Calculated properties

Task: estimate the r2SCAN result for Zn-substituted polar orthorhombic ZrO2 with Zn on 3.12% of cation sites and 1.56% of the O sites vacant to compensate it (epitaxially strained to the (001) plane of the polar phase at 0% biaxial strain, in its own lowest-energy orientation, single Zr31ZnO63 SQS) (remark: not checked against measurements).
Answer: shortest edge of the pseudocubic cell 5.070 Å, middle edge of the pseudocubic cell 5.109 Å and longest edge of the pseudocubic cell 5.280 Å

Task: estimate the PBEsol result for antipolar orthorhombic (Pbca) Hf0.5Zr0.5O2 with Mg on 3.12% of the cation sites and W on 3.12% of the cation sites (stress-free, one quasi-random Hf15Zr15MgWO64 cell) (remark: not checked against measurements).
Answer: shortest edge of the pseudocubic cell 4.999 Å, middle edge of the pseudocubic cell 5.054 Å and longest edge of the pseudocubic cell 5.222 Å